Computed values

According to r2SCAN, rhombohedral Ir2La3Rh7 (R-3m) has a minimum Rh–Ir interatomic distance of 2.61 Å, a nearest-neighbour spacing d(Rh–Rh) of 2.64 Å, a minimum La–Ir interatomic distance of 3.08 Å and a minimum La–Rh interatomic distance of 3.08 Å.
According to r2SCAN, monoclinic In3MgSr3 (C2/m) has a Mg-site Vzz of 0.63 ×10²¹ V/m², a (Vxx − Vyy)/Vzz at the Mg site of 0.67, a modulus of the magnesium nuclear quadrupole coupling e²Qq/h of 3.05 MHz and a highest nuclear quadrupole resonance frequency of magnesium of 0.852 MHz.
At the r2SCAN+rVV10 level, Sr2HgBi2 (Cmc21) shows an atomic volume of 34.6 Å³/atom.
At the r2SCAN level, tetragonal Ir2La5Sb (I4/mcm) shows a minimum La–Ir interatomic distance of 2.96 Å and a minimum La–Sb interatomic distance of 3.48 Å.
At the r2SCAN level, orthorhombic HfPt4Sc3 (Pmmm) shows a Sc-3d N(EF) per eV per Sc atom of 0.62, a Hf-5d N(EF) per eV per Hf atom of 0.68 and a Pt-5d N(EF) per eV per Pt atom of 0.25.
According to r2SCAN, tetragonal AuCa5Pb4 (P4/mmm) has a Fermi-level DOS including spin-orbit effects of 0.37 per eV per atom.
At the r2SCAN+U level, monoclinic Ca2MnO6Rh (C2/m) shows a number of electrons in occupied 3d states per Mn atom of 4.8, an occupied Mn 3d band center relative to the Fermi level of -4.64 eV, a number of electrons in occupied 4d states per Rh atom of 7.0, an occupied Rh 4d band center relative to the Fermi level of -3.57 eV, a number of electrons in occupied 2p states per O atom of 5.1 and an occupied O 2p band center relative to the Fermi level of -3.41 eV.
According to r2SCAN, orthorhombic CF2NaO3Yb (Pnma) has a linear pressure coefficient of Eg of 21.3 meV/GPa, a calculated hydrostatic deformation potential of the gap (dE_g/dlnV) of -1.61 eV, a calculated direct band gap deformation potential ∂Eg,dir/∂ln V of -1.27 eV, a logarithmic derivative of the magnetic moment with respect to volume of 0.03 and a bulk modulus under hydrostatic loading of 75.5 GPa.
According to r2SCAN+rVV10, CsGdZnSe3 (Cmcm) has a modulus of the gadolinium nuclear quadrupole coupling e²Qq/h of 177 MHz, a highest nuclear quadrupole resonance frequency of gadolinium of 89.4 MHz, a Zn-site Vzz of -3.94 ×10²¹ V/m², a (Vxx − Vyy)/Vzz at the Zn site of 0.17, a modulus of the zinc nuclear quadrupole coupling e²Qq/h of 11.6 MHz and a highest nuclear quadrupole resonance frequency of zinc of 3.47 MHz.
At the r2SCAN level, tetragonal Hf5Ru4Zn (P4/mmm) shows a minimum Hf–Ru interatomic distance of 2.79 Å and a minimum Hf–Zn interatomic distance of 2.84 Å.
At the r2SCAN+rVV10 level, triclinic C16H10ClNO2 (P-1) shows an enthalpy of formation of -0.10 eV/atom.
According to HSE06, monoclinic Ni2O15V8 (C2/c) has a calculated lowest direct bandgap of 0.92 eV.
At the r2SCAN level, hexagonal B2LaPt6 (P6/mmm) shows a shear elastic modulus of 49.2 GPa, a tensile modulus of 135 GPa, a Poisson coefficient of 0.38, a ρ of 14.5 g/cm3, a bulk modulus under hydrostatic loading of 183 GPa and a Ranganathan–Ostoja-Starzewski anisotropy index of 2.5.
At the r2SCAN+rVV10 level, monoclinic AlCsP2S7 (C2) shows a mh* along a of 2.7 m0, a hole effective mass along [010] of 2.8 m0 and an effective hole mass along the ab-plane normal of 3.7 m0.
At the HSE06 level, monoclinic C8H20Cl4MoO2 (P21/c) shows a calculated lowest direct bandgap of 1.83 eV.
According to r2SCAN, rhombohedral Hf2Mn3V (R-3m) has an ε″ (interband, 3 eV) of 18 and an ε″ (interband, 5 eV) of 8.5.
According to r2SCAN, Mg2Au2Al3 (C2/m) has a σ_abs/V for a small spherical nanoparticle in water at λ = 400–700 nm of 13 μm²/μm³ and a σ_abs/V for a small spherical nanoparticle in water at λ = 700–1350 nm of 4.0 μm²/μm³.
According to r2SCAN+rVV10 shifted to the HSE06 gap, AgGe2AsSe6 (C2/c) has a nb(589 nm) of 3.60, a refractive index at 589 nm in a direction 34° from the a axis of 3.68 and a refractive index at 589 nm at 53° to the c axis of 4.63.
According to r2SCAN, orthorhombic LaNaO7P2 (Pnma) has a Na-site Vzz of -0.72 ×10²¹ V/m², a (Vxx − Vyy)/Vzz at the Na site of 0.23, a modulus of the sodium nuclear quadrupole coupling e²Qq/h of 1.80 MHz, a highest nuclear quadrupole resonance frequency of sodium of 0.910 MHz, a La-site Vzz of -9.68 ×10²¹ V/m² and a (Vxx − Vyy)/Vzz at the La site of 0.01.
According to r2SCAN, orthorhombic CaCuO3Sr (Imm2) has a magnetic moment of 0.00 Bohr magnetons per atom.
According to r2SCAN+rVV10, KCeInSe3 (P21/m) has a magnetic moment of 0.12 Bohr magnetons per atom.
According to r2SCAN, Ba2Ag4AuZn3 (P-4m2) has a worst-axis ρ0λ of 20.8 ×10⁻¹⁶ Ω m².
At the r2SCAN+U level, Cr2Am(P2O7)2 (P-1) shows an energy above the convex hull of 25 meV/atom, a ρ of 4.33 g/cm3 and a spin-orbit-corrected formation energy per atom of -2.580 eV/atom.
According to r2SCAN, orthorhombic AgAu3Ba2 (Fmmm) has a minimum Ag–Au interatomic distance of 2.77 Å and a minimum Ba–Au interatomic distance of 3.49 Å.
According to HSE06, triclinic CoFe2MgO24P6Ti3 (P1) has a calculated lowest direct bandgap of 1.55 eV.
According to r2SCAN+rVV10, triclinic C4H14MoN2S4 (P-1) has a mean Bader atomic volume of nitrogen of 12.5 Å3, a mean Bader atomic volume of hydrogen of 5.2 Å3, a mean Bader atomic volume of molybdenum of 14.7 Å3, a mean Bader atomic volume of carbon of 8.2 Å3 and a mean Bader atomic volume of sulfur of 35.1 Å3.
At the r2SCAN+rVV10 level, trigonal Cm2GeCl2 (P-3m1) shows an average QTAIM atomic volume of Cm of 21.5 Å3, a mean Bader atomic volume of germanium of 31.4 Å3 and a mean Bader atomic volume of chlorine of 31.1 Å3.
According to r2SCAN, DyLuCu2O2Se2 (P4mm) has an enthalpy of formation of -2.17 eV/atom.
At the r2SCAN level, orthorhombic F4MgNa2 (Pbam) shows an enthalpy of formation of -3.34 eV/atom.
According to r2SCAN, WRu5Si4 (P4/mmm) has a reflectivity for light of wavelength 450 nm of 47 %, a reflectivity for light of wavelength 550 nm of 49 %, a reflectivity for light of wavelength 633 nm of 45 % and a reflectivity for light of wavelength 650 nm of 45 %.
At the r2SCAN level, tetragonal Ga4NbNi5 (P4/mmm) shows an ε″ (interband, 3 eV) of 12 and an ε″ (interband, 5 eV) of 11.
At the r2SCAN level, orthorhombic BeHf2N4Sr (Cmcm) shows an electron density-of-states effective mass of 0.41 m0, a 300 K effective density of conduction-band states NC of 6.5e+18 per cm³, a splitting between the lowest and second-lowest conduction bands of 0.63 eV, a valence-band hole effective mass of 0.64 m0, a valence band DOS mass of 0.81 m0 and an effective density of states at the valence band edge at 300 K of 1.8e+19 per cm³.